Q: What does r2SCAN give for carbon substituting for oxygen together with added hydrogen near the amorphous HfO2/amorphous InGaZn4O7 interface (d_int = 0.2 Å (in a-HfO2, from interface #1)) (remark: one site in one model; one charge is only metastable; the passivant doesn't stay bonded at the defect; includes a wider rearrangement of the stack; the same calculation in HSE06 missed its lab check)?
A: The Et − Ev (+5/+4), a-InGaZn4O7 is 2.94 eV.

Task: estimate the HSE06 result for nitrogen substituting for oxygen together with added hydrogen near the amorphous Al2O3/amorphous InGaZn4O7 interface (d_int = 2.2 Å (in a-InGaZn4O7, from interface #1)) (remark: one site in one model; a metastable level; the glass itself may hold the carrier; the passivant doesn't stay bonded at the defect; includes a wider rearrangement of the stack; its depth differs with its charge; this method missed its lab check).
Answer: Et − Ev (+3/+2), a-InGaZn4O7 1.50 eV